Calculated properties

C$_{2}$Cr$_{4}$GaS in P$\bar{6}$m2, no. 187
functional: r²SCAN
cell volume per atom: 11.8 Å³/atom

CFe$_{6}$Ge$_{2}$ in P4/mmm, no. 123
functional: r²SCAN
mean Fe Bader volume: 10.8 Å^3
mean Ge Bader volume: 15.8 Å^3
mean C Bader volume: 8.9 Å^3

CoO2 in Pbcn
functional: r²SCAN+U
net spin moment: 0.33 μB per atom

Br$_{6}$Cs$_{2}$FeSr in C2/m, no. 12
functional: r²SCAN+U+rVV10
electron mass in a direction 2° away from the perpendicular to the b–c plane: 25 m₀

Rh$_{3}$Zn$_{4}$ in R$\bar{3}$, no. 148
functional: r²SCAN
interband ε$_{2}$ at 0.5 eV: 43
interband ε$_{2}$ at 0.75 eV: 25
interband ε$_{2}$ at 1 eV: 21
interband ε$_{2}$ at 1.25 eV: 21
interband ε$_{2}$ at 1.5 eV: 23
interband ε$_{2}$ at 2 eV: 21

AgC$_{12}$N$_{2}$H$_{8}$Cl in C2, no. 5
functional: r²SCAN+rVV10
electron DOS effective mass: 4.6 m₀
N$_{C}$ (300 K): 2.5e+20 per cm³
CB1–CB2 separation: 0.14 eV
m$_{h}$*: 2.1 m₀
m$_{dh}$*: 3.4 m₀
valence band effective density of states N$_{v}$ at 300 K: 1.5e+20 per cm³

KLaFe(CN)$_{6}$ (potassium lanthanum hexacyanoferrate(II)) in P$\bar{3}$1c, no. 163
functional: r²SCAN
effective mass of holes in the a–b plane: 18 m₀
hole effective mass along c: 3.0 m₀

C$_{20}$H$_{20}$N$_{2}$O$_{8}$ in P$\bar{1}$, no. 2
functional: r²SCAN+rVV10
E$_{f}$: -0.36 eV atom⁻¹